{"formula": "Si(001)/SiO2 interface, model 4", "case": "Si dangling bond (backed by three Si, a centre of the Pb family) near the interface, 1.3 Å into the Si from interface 1, total charge 0, reaction: Si• + H2 → Si-H + H", "xc": "HSE", "remark": "one path at one site in one model; the released atom ends up bonded, not free; this method missed its lab check", "energy of the initial state relative to the neutral dangling bond alone and H2 in the gas [eV]": 0.45, "energy of the transition state relative to the neutral dangling bond alone and H2 in the gas [eV]": 1.04, "energy of the final state relative to the neutral dangling bond alone and H2 in the gas [eV]": 0.60, "reaction energy from separated reactants to separated products [eV]": 1.10}
{"formula": "a Si dangling bond (backed by two Si and one O) near the interface of HfO2/SiO2 on Si(001) (model 2)", "case": "0.5 Å into the Si from interface 1, the upper (001) face of Si against SiO2, total charge 0, reaction: Si• + H2 → Si-H + H", "xc": "RPBE", "remark": "one path at one site in one model; the released atom ends up bonded, not free; the same calculation in HSE06 missed its lab check", "energy of the initial state relative to the neutral dangling bond alone and H2 in the gas [eV]": 0.07, "energy of the transition state relative to the neutral dangling bond alone and H2 in the gas [eV]": 0.88, "energy of the final state relative to the neutral dangling bond alone and H2 in the gas [eV]": -0.65, "reaction energy from separated reactants to separated products [eV]": 1.08}
{"formula": "Si3≡C• dangling bond near the SiO2/4H-SiC(1-100) interface", "case": "0.2 Å into the 4H-SiC from interface 1, total charge 0, reaction: C• + H2 → C-H + H", "xc": "HSE", "remark": "one path at one site in one model; this method missed its lab check", "energy of the initial state relative to the neutral dangling bond alone and H2 in the gas [eV]": 0.03, "energy of the transition state relative to the neutral dangling bond alone and H2 in the gas [eV]": 0.53, "energy of the final state relative to the neutral dangling bond alone and H2 in the gas [eV]": 0.03, "reaction energy from separated reactants to separated products [eV]": 0.00}
{"formula": "a Si dangling bond (backed by two Si and one O) near the interface of Al2O3 on Si(001)", "case": "0.6 Å into the Si from interface 2, the lower (001) face of Si against Al2O3, total charge 0, reaction: Si• + H2 → Si-H + H", "xc": "r2SCAN+rVV10", "remark": "one path at one site in one model; the released atom ends up bonded, not free; the same calculation in HSE06 missed its lab check", "energy of the initial state relative to the neutral dangling bond alone and H2 in the gas [eV]": -0.02, "energy of the transition state relative to the neutral dangling bond alone and H2 in the gas [eV]": 0.87, "reaction energy from separated reactants to separated products [eV]": 1.13}
{"formula": "a Ge dangling bond (backed by three Ge) near the interface of GeO2 on Ge(001)", "case": "1.5 Å into the Ge from interface 2, total charge 0, reaction: Ge• + H2 → Ge-H + H", "xc": "r²SCAN", "remark": "one path at one site in one model; the released atom ends up bonded, not free; not checked against measurements", "energy of the initial state relative to the neutral dangling bond alone and H2 in the gas [eV]": 0.30, "energy of the transition state relative to the neutral dangling bond alone and H2 in the gas [eV]": 1.61, "reaction energy from separated reactants to separated products [eV]": 1.84}
{"formula": "Ga3≡N• dangling bond near the SiO2/polar GaN interfaces", "case": "0.8 Å into the GaN from interface 2, the N face, (000-1), of GaN against SiO2, total charge 0, reaction: N• + H2 → N-H + H", "xc": "RPBE", "remark": "one path at one site in one model; the reactants have a lower arrangement; not checked against measurements", "energy of the initial state relative to the neutral dangling bond alone and H2 in the gas [eV]": 1.09}
{"formula": "As dangling bond (backed by two Ga and one As) near the interface of Al2O3 on As-terminated GaAs(001)", "case": "1.2 Å into the GaAs from interface 1, the upper As-terminated (001) face of GaAs against Al2O3, total charge 0, reaction: As• + H2 → As-H + H", "xc": "HSE", "remark": "one path at one site in one model; the dangling bond's spin starts on another atom; the released atom ends up bonded, not free; not checked against measurements", "energy of the initial state relative to the neutral dangling bond alone and H2 in the gas [eV]": -0.13, "energy of the final state relative to the neutral dangling bond alone and H2 in the gas [eV]": 0.02, "reaction energy from separated reactants to separated products [eV]": 1.67}
{"formula": "Ga dangling-bond centre with two As and one O neighbours near the interface of Al2O3 and cation-terminated In0.5Ga0.5As(001)", "case": "0.5 Å into the In0.5Ga0.5As from interface 1, the upper cation-terminated (001) face of In0.5Ga0.5As against Al2O3, total charge 0, reaction: Ga• + H2 → Ga-H + H", "xc": "HSE", "remark": "one path at one site in one model; the released atom ends up bonded, not free; not checked against measurements", "energy of the initial state relative to the neutral dangling bond alone and H2 in the gas [eV]": 0.05, "energy of the transition state relative to the neutral dangling bond alone and H2 in the gas [eV]": 0.98, "reaction energy from separated reactants to separated products [eV]": 1.47}